Computed values

We ran PBEsol on h-BN-like GaN with 50% Sc substitution on the cation sublattice, layers constrained to be planar (in-plane cell vectors of the wurtzite phase's (0001) plane scaled by +3% biaxial strain, one special quasi-random Ga₂₄Sc₂₄N₄₈ cell) (remark: not checked against measurements) and found that its relative energy (wurtzite film = 0) is 49.2 meV per formula unit.
We ran LDA on h-BN-like AlN with 4.17% B substitution on the cation sublattice, layers constrained to be planar (in-plane cell vectors of the wurtzite phase's (0001) plane scaled by +3% biaxial strain, one special quasi-random Al₄₆B₂N₄₈ cell) (remark: not checked against measurements) and found that its relative energy (wurtzite film = 0) is 207.3 meV per formula unit.
We ran PBEsol on h-BN-like GaN with 16.7% B substitution on the cation sublattice, layers constrained to be planar (in-plane cell vectors of the wurtzite phase's (0001) plane scaled by +1% biaxial strain, one special quasi-random Ga₄₀B₈N₄₈ cell) (remark: not checked against measurements) and found that its relative energy (wurtzite film = 0) is 388.9 meV per formula unit.
We ran r2SCAN on h-BN-like Al₀.₇₅Sc₀.₂₅N with 8.33% La substitution on the cation sublattice, layers constrained to be planar (in-plane cell vectors of the wurtzite phase's (0001) plane scaled by -2% biaxial strain, one special quasi-random Al₃₂Sc₁₂La₄N₄₈ cell) (remark: not checked against measurements) and found that its relative energy (wurtzite film = 0) is 470.3 meV per formula unit.
When h-BN-like Al₀.₆₇Sc₀.₃₃N with 16.7% B substitution on the cation sublattice, layers constrained to be planar (in-plane cell vectors of the wurtzite phase's (0001) plane scaled by -2% biaxial strain, one special quasi-random Al₂₄Sc₁₆B₈N₄₈ cell) is calculated with LDA (remark: not checked against measurements), the relative energy (wurtzite film = 0) is 226.3 meV per formula unit.
We ran HSE06 on r2SCAN+rVV10 geometries on h-BN-like Al₀.₆₇Sc₀.₃₃N with 16.7% Ga substitution on the cation sublattice, layers constrained to be planar (in-plane cell vectors of the wurtzite phase's (0001) plane scaled by +3% biaxial strain, one special quasi-random Al₂₄Sc₁₆Ga₈N₄₈ cell) (remark: not checked against measurements) and found that its relative energy (wurtzite film = 0) is 108.7 meV per formula unit.
We ran r2SCAN+rVV10 on h-BN-like AlN with 16.7% In substitution on the cation sublattice, layers constrained to be planar (in-plane cell vectors of the wurtzite phase's (0001) plane scaled by +1% biaxial strain, one special quasi-random Al₄₀In₈N₄₈ cell) (remark: not checked against measurements) and found that its relative energy (wurtzite film = 0) is 436.1 meV per formula unit.
When layered hexagonal AlN, held flat (on a wurtzite-phase (0001) template at 0% epitaxial strain) is calculated with LDA (remark: not checked against measurements), the relative energy (wurtzite film = 0) is 405.3 meV per formula unit.
When h-BN-like ZnO with 50% Mg substitution on the cation sublattice, layers constrained to be planar (in-plane cell vectors of the wurtzite phase's (0001) plane scaled by +2% biaxial strain, one special quasi-random Zn₂₄Mg₂₄O₄₈ cell) is calculated with PBEsol (remark: not checked against measurements), the relative energy (wurtzite film = 0) is 73.4 meV per formula unit.
When layered hexagonal (held flat) Al0.67Sc0.33N with Ga on 8.33% of the cation sites (clamped to the wurtzite phase's (0001) plane at +1% biaxial strain, one quasi-random Al28Sc16Ga4N48 cell) is calculated with r2SCAN (remark: not checked against measurements), the relative energy (wurtzite film = 0) is 195.0 meV per formula unit.
When h-BN-like ZnO with 33.3% Mg substitution on the cation sublattice, layers constrained to be planar (in-plane cell vectors of the wurtzite phase's (0001) plane scaled by -1% biaxial strain, one special quasi-random Zn₃₂Mg₁₆O₄₈ cell) is calculated with HSE06 on r2SCAN+rVV10 geometries (remark: not checked against measurements), the relative energy (wurtzite film = 0) is 311.4 meV per formula unit.
When layered hexagonal (held flat) Al0.75Sc0.25N with Y on 8.33% of the cation sites (clamped to the wurtzite phase's (0001) plane at 0% biaxial strain, one quasi-random Al32Sc12Y4N48 cell) is calculated with r2SCAN (remark: not checked against measurements), the relative energy (wurtzite film = 0) is 283.4 meV per formula unit.
When h-BN-like Al₀.₇₅Sc₀.₂₅N with 16.7% Ga substitution on the cation sublattice, layers constrained to be planar (in-plane cell vectors of the wurtzite phase's (0001) plane scaled by -1% biaxial strain, one special quasi-random Al₂₈Sc₁₂Ga₈N₄₈ cell) is calculated with r2SCAN+rVV10 (remark: not checked against measurements), the relative energy (wurtzite film = 0) is 404.2 meV per formula unit.
We ran r2SCAN+rVV10 on layered hexagonal (held flat) AlN with Sc on 27.1% of the cation sites (clamped to the wurtzite phase's (0001) plane at +1% biaxial strain, one quasi-random Al35Sc13N48 cell) (remark: not checked against measurements) and found that its relative energy (wurtzite film = 0) is 206.5 meV per formula unit.
When h-BN-like AlN with 16.7% La substitution on the cation sublattice, layers constrained to be planar (in-plane cell vectors of the wurtzite phase's (0001) plane scaled by +1% biaxial strain, one special quasi-random Al₄₀La₈N₄₈ cell) is calculated with LDA (remark: not checked against measurements), the relative energy (wurtzite film = 0) is 384.7 meV per formula unit.
When h-BN-like ZnO with 16.7% Mg substitution on the cation sublattice, layers constrained to be planar (in-plane cell vectors of the wurtzite phase's (0001) plane scaled by -3% biaxial strain, one special quasi-random Zn₄₀Mg₈O₄₈ cell) is calculated with r2SCAN (remark: not checked against measurements), the relative energy (wurtzite film = 0) is 366.7 meV per formula unit.
We ran PBEsol on AlN:Mg,Ta (25 and 12.5 cat%, respectively), layered hexagonal structure with the layers fixed flat (in-plane cell vectors of the wurtzite phase's (0001) plane scaled by 0% biaxial strain, one special quasi-random Al₃₀Mg₁₂Ta₆N₄₈ cell) (remark: not checked against measurements) and found that its relative energy (wurtzite film = 0) is 195.8 meV per formula unit.
We ran r2SCAN on h-BN-like GaN with 16.7% Sc substitution on the cation sublattice, layers constrained to be planar (in-plane cell vectors of the wurtzite phase's (0001) plane scaled by -2% biaxial strain, one special quasi-random Ga₄₀Sc₈N₄₈ cell) (remark: not checked against measurements) and found that its relative energy (wurtzite film = 0) is 550.9 meV per formula unit.
We ran LDA on AlN:Ca,Si (8.33 and 8.33 cat%, respectively), layered hexagonal structure with the layers fixed flat (in-plane cell vectors of the wurtzite phase's (0001) plane scaled by -3% biaxial strain, one special quasi-random Al₄₀Ca₄Si₄N₄₈ cell) (remark: not checked against measurements) and found that its relative energy (wurtzite film = 0) is 626.4 meV per formula unit.
We ran r2SCAN+rVV10 on h-BN-like GaN with 33.3% Sc substitution on the cation sublattice, layers constrained to be planar (in-plane cell vectors of the wurtzite phase's (0001) plane scaled by 0% biaxial strain, one special quasi-random Ga₃₂Sc₁₆N₄₈ cell) (remark: not checked against measurements) and found that its relative energy (wurtzite film = 0) is 319.9 meV per formula unit.
We ran HSE06 on r2SCAN+rVV10 geometries on h-BN-like AlN with 16.7% Lu substitution on the cation sublattice, layers constrained to be planar (in-plane cell vectors of the wurtzite phase's (0001) plane scaled by 0% biaxial strain, one special quasi-random Al₄₀Lu₈N₄₈ cell) (remark: not checked against measurements) and found that its relative energy (wurtzite film = 0) is 387.4 meV per formula unit.
We ran r2SCAN+rVV10 on h-BN-like AlN with 33.3% In substitution on the cation sublattice, layers constrained to be planar (in-plane cell vectors of the wurtzite phase's (0001) plane scaled by +3% biaxial strain, one special quasi-random Al₃₂In₁₆N₄₈ cell) (remark: not checked against measurements) and found that its relative energy (wurtzite film = 0) is 333.6 meV per formula unit.
When layered hexagonal (held flat) GaN with La on 8.33% of the cation sites (clamped to the wurtzite phase's (0001) plane at -2% biaxial strain, one quasi-random Ga44La4N48 cell) is calculated with r2SCAN+rVV10 (remark: not checked against measurements), the relative energy (wurtzite film = 0) is 552.0 meV per formula unit.
We ran r2SCAN on h-BN-like GaN with 16.7% La substitution on the cation sublattice, layers constrained to be planar (in-plane cell vectors of the wurtzite phase's (0001) plane scaled by +3% biaxial strain, one special quasi-random Ga₄₀La₈N₄₈ cell) (remark: not checked against measurements) and found that its relative energy (wurtzite film = 0) is 357.9 meV per formula unit.
When AlN:Zn,Si (8.33 and 8.33 cat%, respectively), layered hexagonal structure with the layers fixed flat (in-plane cell vectors of the wurtzite phase's (0001) plane scaled by +1% biaxial strain, one special quasi-random Al₄₀Zn₄Si₄N₄₈ cell) is calculated with r2SCAN+rVV10 (remark: not checked against measurements), the relative energy (wurtzite film = 0) is 383.6 meV per formula unit.
When h-BN-like GaN with 33.3% Y substitution on the cation sublattice, layers constrained to be planar (in-plane cell vectors of the wurtzite phase's (0001) plane scaled by -2% biaxial strain, one special quasi-random Ga₃₂Y₁₆N₄₈ cell) is calculated with HSE06 on r2SCAN+rVV10 geometries (remark: not checked against measurements), the relative energy (wurtzite film = 0) is 391.5 meV per formula unit.
We ran PBEsol on h-BN-like Al₀.₆₇Sc₀.₃₃N with 8.33% La substitution on the cation sublattice, layers constrained to be planar (in-plane cell vectors of the wurtzite phase's (0001) plane scaled by +2% biaxial strain, one special quasi-random Al₂₈Sc₁₆La₄N₄₈ cell) (remark: not checked against measurements) and found that its relative energy (wurtzite film = 0) is 155.2 meV per formula unit.
When h-BN-like AlN with 8.33% B substitution on the cation sublattice, layers constrained to be planar (in-plane cell vectors of the wurtzite phase's (0001) plane scaled by 0% biaxial strain, one special quasi-random Al₄₄B₄N₄₈ cell) is calculated with HSE06 on r2SCAN+rVV10 geometries (remark: not checked against measurements), the relative energy (wurtzite film = 0) is 395.6 meV per formula unit.
When h-BN-like AlN with 8.33% Lu substitution on the cation sublattice, layers constrained to be planar (in-plane cell vectors of the wurtzite phase's (0001) plane scaled by -2% biaxial strain, one special quasi-random Al₄₄Lu₄N₄₈ cell) is calculated with r2SCAN+rVV10 (remark: not checked against measurements), the relative energy (wurtzite film = 0) is 568.1 meV per formula unit.
When h-BN-like AlN with 16.7% Gd substitution on the cation sublattice, layers constrained to be planar (in-plane cell vectors of the wurtzite phase's (0001) plane scaled by 0% biaxial strain, one special quasi-random Al₄₀Gd₈N₄₈ cell) is calculated with HSE06 on r2SCAN+rVV10 geometries (remark: not checked against measurements), the relative energy (wurtzite film = 0) is 425.0 meV per formula unit.
When h-BN-like Al₀.₆₇Sc₀.₃₃N with 8.33% B substitution on the cation sublattice, layers constrained to be planar (in-plane cell vectors of the wurtzite phase's (0001) plane scaled by +1% biaxial strain, one special quasi-random Al₂₈Sc₁₆B₄N₄₈ cell) is calculated with r2SCAN (remark: not checked against measurements), the relative energy (wurtzite film = 0) is 171.4 meV per formula unit.
When layered hexagonal (held flat) GaN with Gd on 16.7% of the cation sites (clamped to the wurtzite phase's (0001) plane at +1% biaxial strain, one quasi-random Ga40Gd8N48 cell) is calculated with PBEsol (remark: not checked against measurements), the relative energy (wurtzite film = 0) is 390.7 meV per formula unit.